Simulation summary

short-circuited Pt(111)/wurtzite AlN(0001)/Pt(111) capacitor, 8 cation planes thick, fcc Pt strained to fit the film, abrupt single-domain model, with 1/3 H added for each outermost cation at its top interface, polarized toward the top interface, at the interface that the polarization points away from
functional: r²SCAN+rVV10
remark: not checked against measurements; an electrode reconstructed
interfacial N–Pt contact density (N in the film, Pt in the electrode): 12.0 per nm²
minimum N(film)–Pt(electrode) interatomic distance d<sub>min</sub>: 2.17 Å
average length of interfacial contacts between N atoms of the film and Pt atoms of the electrode: 2.17 Å
interfacial Al–Pt contact density (Al in the film, Pt in the electrode): 28.0 per nm²
minimum Al(film)–Pt(electrode) interatomic distance d<sub>min</sub>: 2.77 Å
average length of interfacial contacts between Al atoms of the film and Pt atoms of the electrode: 3.00 Å